DFT results

compound; case; functional; remark; result
(1̄11)-oriented monoclinic ZrO₂ after surface hydroxylation (4.5 × 10¹⁴ OH/cm² in bridging sites); F atom (bonded to C, and to Zr of the surface) of intact adsorbed CHF3, 0.75 nm⁻² coverage; HSE06 ΔSCF on r2SCAN+rVV10 geometries; its lab check passed, but had no case like this; core-level F 1s binding energy (from the vacuum level of the adsorbate-free surface, calibrated to one measured line) 693.30 eV
β-Si₃N₄(0001) surface with 6.0 F and 6.0 NH per nm²; "surface F atom (bonded to Si, and to Zr of the adsorbate; level with the adsorbate-free surface's top heavy atom) beside intact adsorbed ZrCl4, 0.67 nm⁻² coverage"; PBEsol ΔSCF on r2SCAN+rVV10 geometries; its lab check passed, but had no case like this; core-level F 1s binding energy (from the vacuum level of the adsorbate-free surface, calibrated to one measured line) 692.31 eV
a-HfO₂ with OH coverage of 6.7 nm⁻²; F atom (bonded to C, and to Hf of the surface) of intact adsorbed CH2F2, 0.84 nm⁻² coverage; PBEsol ΔSCF on r2SCAN+rVV10 geometries; "its lab check passed, but had no case like this; one small patch, and a learned potential made the glass"; core-level F 1s binding energy (from the vacuum level of the adsorbate-free surface, calibrated to one measured line) 692.59 eV
bare wurtzite ZnO(10-10); "F atom (in F5W; bonded to W; F-W 1.87 Å) of the adsorbed product of the step WF6 → WF5* + F*, coverage 0.75 per nm²"; HSE06 ΔSCF on r2SCAN+rVV10 geometries; "its lab check passed, but had no case like this; the product may have lower forms; less sure, as electrons probably drifted into a level that the hole pulls down"; core-level F 1s binding energy (from the vacuum level of the adsorbate-free surface, calibrated to one measured line) 690.45 eV
fluorine-terminated anatase TiO₂(101) (5.2 terminal F/nm², 5.2 bridging F/nm²); "surface F atom (bonded to Ti, and to Hf of the adsorbate; level with the adsorbate-free surface's top heavy atom) beside intact adsorbed HfCl4, 0.86 nm⁻² coverage"; HSE06 ΔSCF on r2SCAN+rVV10 geometries; its lab check passed, but had no case like this; core-level F 1s binding energy (from the vacuum level of the adsorbate-free surface, calibrated to one measured line) 691.54 eV
hydroxylated MgO(111), with 13.1 bridging OH per nm²; "F atom (bonded to W; one of 6 alike) of intact adsorbed WF6, coverage 1.09 per nm²"; HSE06 ΔSCF on r2SCAN+rVV10 geometries; "its lab check passed, but had no case like this; at best metastable, as a reacted form is lower; a bond of the surface opens; less sure, as electrons probably drifted into a level that the hole pulls down"; core-level F 1s binding energy (from the vacuum level of the adsorbate-free surface, calibrated to one measured line) 687.22 eV
hydroxylated bixbyite In₂O₃(111) surface with 3.4 bridging OH groups per nm²; "F atom (in F5Mo; bonded to Mo; accepting an H bond from O; one of 4 alike) of reacted MoF6 (split into F5MoO (with O from the slab, on In) and F (on In)), 0.56 nm⁻² coverage"; r2SCAN ΔSCF on r2SCAN+rVV10 geometries; "its lab check passed, but had no case like this; other products may be lower; less sure, as electrons probably drifted into a level that the hole pulls down"; core-level F 1s binding energy (from the vacuum level of the adsorbate-free surface, calibrated to one measured line) 689.80 eV
bare, unpassivated (111) Cu₂O; "F atom (in C2F3O2; bonded to C; one of 3 alike) of reacted CF3COOH (split into C2F3O2 (on Cu) and H (on O)), 0.81 nm⁻² coverage"; r2SCAN ΔSCF on r2SCAN+rVV10 geometries; "its lab check passed, but had no case like this; another termination may be more stable; the surface is metastable, as it has a lower form; includes a rearrangement of the slab; other products may be lower; less sure, as electrons probably drifted into a level that the hole pulls down"; core-level F 1s binding energy (from the vacuum level of the adsorbate-free surface, calibrated to one measured line) 692.84 eV
bare, distorted (100) surface of cubic TaN; "F atom (bonded to W, and to Ta of the surface; F-W 2.02 Å, F-surface Ta 2.33 Å) of intact adsorbed WF6, 0.65 nm⁻² coverage"; r2SCAN ΔSCF on r2SCAN+rVV10 geometries; "its lab check passed, but had no case like this; the thin slab distorts; the surface is metastable, as it has a lower form; a lower magnetic state wasn't used; the slab is probably too thin, so it may be 0.4 eV off; a bond of the surface opens"; core-level F 1s binding energy (from the Fermi level, calibrated to one measured line) 684.35 eV
bare, unpassivated (110) InP; F atom (bonded to In of the surface) of reacted NF3 (split into N (on In and P), 2 × F (on P) and F (on In)), 0.68 nm⁻² coverage; r2SCAN ΔSCF on r2SCAN+rVV10 geometries; "its lab check passed, but had no case like this; other products may be lower"; core-level F 1s binding energy (from the vacuum level of the adsorbate-free surface, calibrated to one measured line) 687.69 eV
bare hexagonal La2O3(0001); F atom (bonded to 2 La of the surface) of reacted F2 (split into 2 × F (on La)), coverage 0.83 per nm²; PBEsol ΔSCF on r2SCAN+rVV10 geometries; "its lab check passed, but had no case like this; other products may be lower; a little less sure, as it converged slowly"; core-level F 1s binding energy (from the vacuum level of the adsorbate-free surface, calibrated to one measured line) 688.30 eV
bare, unpassivated (101̄0) AlN; "F atom (bonded to B, and to Al of the surface; one of 2 alike) of intact adsorbed BF3, 1.08 nm⁻² coverage"; r2SCAN ΔSCF on r2SCAN+rVV10 geometries; "its lab check passed, but had no case like this; at best metastable, as a reacted form is lower; a bond of the surface opens"; core-level F 1s binding energy (from the vacuum level of the adsorbate-free surface, calibrated to one measured line) 692.01 eV
bare CoSi₂(111) slab whose topmost trilayer is Si–Co–Si; "F atom (bonded to Mo; 3.7 Å above the adsorbate-free surface's top heavy atom; one of 2 alike) of intact adsorbed MoF6, 0.91 nm⁻² coverage"; r2SCAN ΔSCF on r2SCAN+rVV10 geometries; "its lab check passed, but had no case like this; partly dissociated, with a bond stretched by over 18%; at best metastable, as a reacted form is lower"; core-level F 1s binding energy (from the Fermi level, calibrated to one measured line) 683.36 eV
Ru(0001), with a quarter layer of O in hcp hollows (2×2); "F atom (bonded to Ti, and to Ru of the surface; one of 2 alike) of intact adsorbed TiF4, coverage 0.99 per nm²"; RPBE ΔSCF on r2SCAN+rVV10 geometries; "its lab check passed, but had no case like this; a bond of the surface opens"; core-level F 1s binding energy (from the Fermi level, calibrated to one measured line) 683.67 eV
α-cristobalite SiO₂(101) surface with 4.9 single silanol groups per nm²; "F atom (in F4W; bonded to W; one of 2 alike) of the adsorbed product of the step O-H* + O-WF5* → (O)2WF4* + HF (earlier: WF6 binds at O-H and loses F as HF), 0.61 nm⁻² coverage"; HSE06 ΔSCF on r2SCAN+rVV10 geometries; "its lab check passed, but had no case like this; the product may have lower forms; less sure, as electrons probably drifted into a level that the hole pulls down"; core-level F 1s binding energy (from the vacuum level of the adsorbate-free surface, calibrated to one measured line) 691.50 eV
HfO₂/SiO₂ doped with La on (001)-oriented Si; "added F atom (bonded to 1 Si at 1.60 Å; 0.7 Å into the amorphous SiO2 from the Si/SiO2 interface at the channel's upper face) at a Si dangling bond (backed by two Si and one O) with added F (charge 0; 0.1 Å into the amorphous SiO2 from the Si/SiO2 interface at the channel's upper face) in a stack"; PBEsol ΔSCF on HSE06 geometries; "atoms' shifts narrowly missed their lab check; one small model of the interface"; core-level F 1s binding energy (from the valence band maximum of Si, calibrated to one measured line) 685.72 eV
bare Co(0001); F atom (bonded to 3 Co of the surface) of adsorbed atomic F, coverage 1.19 per nm²; PBEsol ΔSCF on r2SCAN+rVV10 geometries; its lab check passed, but had no case like this; core-level F 1s binding energy (from the Fermi level, calibrated to one measured line) 683.87 eV
a-HfO₂/1L-WSe₂ heterostructure; "added F atom (bonded to 2 W at 2.10 to 2.11 Å with an angle of 100°; 2.1 Å into the monolayer WSe2 from the interface) at a Se vacancy with added 2 F (charge -1; spin moment 1 μB; 1.3 Å into the monolayer WSe2 from the interface) in a stack"; HSE06 ΔSCF on HSE06+D3(BJ) geometries; "atoms' shifts narrowly missed their lab check; one small model of the interface; the mean of any spin-split line"; core-level F 1s binding energy (from the valence band maximum of monolayer WSe2, calibrated to one measured line) 684.03 eV
amorphous Al₂O₃ on an amorphous In₃GaZn₂O₈ substrate; "added F atom (bonded to 3 In at 2.20 to 2.27 Å; 6.8 Å into the amorphous In3GaZn2O8 from the other interface) at an O vacancy with added 2 F (charge 0; 6.6 Å into the amorphous In3GaZn2O8 from the interface) in a stack"; HSE06 ΔSCF; "atoms' shifts narrowly missed their lab check; one small model of the interface; includes a wider rearrangement of the stack"; core-level F 1s binding energy (from the valence band maximum of amorphous In3GaZn2O8, calibrated to one measured line) 682.31 eV
HfO₂/SiO₂ gate stack on Si₀.₇₅Ge₀.₂₅(001) biaxially strained to Si; "added F atom (bonded to 1 Si at 1.68 Å; 1.1 Å into the amorphous SiO2 from the Si0.75Ge0.25/SiO2 interface at the channel's upper face) at an O vacancy with added F (charge -1; 0.6 Å into the amorphous SiO2 from the Si0.75Ge0.25/SiO2 interface at the channel's upper face) in a stack"; HSE06 ΔSCF; "atoms' shifts narrowly missed their lab check; one small model of the interface; the alloy is an ordered stand-in"; core-level F 1s binding energy (from the valence band maximum of Si0.75Ge0.25, calibrated to one measured line) 683.68 eV
a-Al₂O₃/1L-MoS₂ heterostructure; "added F atom (bonded to 2 Al at 1.77 to 2.04 Å with an angle of 126°; 2.0 Å into the amorphous Al2O3 from the interface) at an O dangling bond (backed by two Al) with F in place of the O (charge 0; 2.0 Å into the amorphous Al2O3 from the interface) in a stack"; r2SCAN ΔSCF on HSE06+D3(BJ) geometries; "atoms' shifts narrowly missed their lab check; one small model of the interface"; core-level F 1s binding energy (from the valence band maximum of monolayer MoS2, calibrated to one measured line) 684.87 eV
bare β-Ga2O3(010); "F atom (in F5W; bonded to W, and to Ga of the surface; F-W 2.06 Å, F-surface Ga 1.90 Å) of reacted WF6 (split into F5W (on Ga and O) and F (on Ga)), coverage 0.73 per nm²"; HSE06 ΔSCF on r2SCAN+rVV10 geometries; "its lab check passed, but had no case like this; the surface is metastable, as it has a lower form; other products may be lower"; core-level F 1s binding energy (from the vacuum level of the adsorbate-free surface, calibrated to one measured line) 691.32 eV
clean p(2×2)-reconstructed Si₀.₅Ge₀.₅(100) surface with asymmetric dimers; "F atom (in FN; bonded to N) of reacted NF3 (split into FN (on Ge and Si), F (on Si) and F (on Ge)), 0.82 nm⁻² coverage"; PBEsol ΔSCF on r2SCAN+rVV10 geometries; "one random arrangement of the alloy; other products may be lower; less sure, as electrons probably drifted into a level that the hole pulls down"; core-level F 1s binding energy (from the vacuum level of the adsorbate-free surface, calibrated to one measured line) 689.47 eV
(111) face of silicon in which each topmost atom carries one CH₃; F atom (bonded to C of the surface) of reacted ClF3 (split into ClF (with no bond to the surface), CH3F (with CH3 from the slab, with no bond to the surface) and F (on Si)), 0.87 nm⁻² coverage; HSE06 ΔSCF on r2SCAN+rVV10 geometries; "other products may be lower; less sure, as electrons probably drifted into a level that the hole pulls down"; core-level F 1s binding energy (from the vacuum level of the adsorbate-free surface, calibrated to one measured line) 691.42 eV
F-terminated amorphous Al₂O₃ (7.2 F nm⁻²); "F atom (bonded to C; one of 2 alike) of intact adsorbed CF2, 0.90 nm⁻² coverage"; r2SCAN ΔSCF on r2SCAN+rVV10 geometries; "its lab check passed, but had no case like this; one small patch, and a learned potential made the glass; the surface is metastable, as it has a lower form; at best metastable, as a reacted form is lower; less sure, as electrons probably drifted into a level that the hole pulls down"; core-level F 1s binding energy (from the vacuum level of the adsorbate-free surface, calibrated to one measured line) 696.28 eV
adsorbate-free Al(111); "F atom (bonded to W, and to Al of the surface; one of 3 alike) of intact adsorbed WF6, 0.91 nm⁻² coverage"; RPBE ΔSCF on r2SCAN+rVV10 geometries; "its lab check passed, but had no case like this; partly dissociated, with a bond stretched by over 18%; at best metastable, as a reacted form is lower"; core-level F 1s binding energy (from the Fermi level, calibrated to one measured line) 685.02 eV
Al₂O₃/Si(001) stack; "added F atom (bonded to 1 Si at 1.60 Å; 0.4 Å into the amorphous Al2O3 from the interface) at a Si dangling bond (backed by two Si and one O) with added F (charge 0; 0.2 Å into the Si from the interface) in a stack"; HSE06 ΔSCF; "atoms' shifts narrowly missed their lab check; one small model of the interface"; core-level F 1s binding energy (from the valence band maximum of Si, calibrated to one measured line) 685.11 eV
bare Ta(110); "F atom (in F4W; bonded to W, and to Ta of the surface; one of 3 alike) of reacted WF6 (split into F4W (on Ta) and 2 × F (on Ta)), coverage 0.81 per nm²"; r2SCAN ΔSCF on r2SCAN+rVV10 geometries; "its lab check passed, but had no case like this; other products may be lower"; core-level F 1s binding energy (from the Fermi level, calibrated to one measured line) 685.29 eV
(0001) GaN capped with Al₂SiO₅; "added F atom (bonded to 1 Ga at 1.84 Å and 1 Al at 2.10 Å with an angle of 149°; 0.7 Å into the amorphous Al2SiO5 from the interface at the Ga face (0001) of GaN) at a Ga dangling bond (backed by three N) with added F (charge 0; 0.2 Å into the GaN from the interface at the Ga face (0001) of GaN) in a stack"; PBEsol ΔSCF on HSE06 geometries; "atoms' shifts narrowly missed their lab check; one small model of the interface"; core-level F 1s binding energy (from the valence band maximum of GaN, calibrated to one measured line) 683.42 eV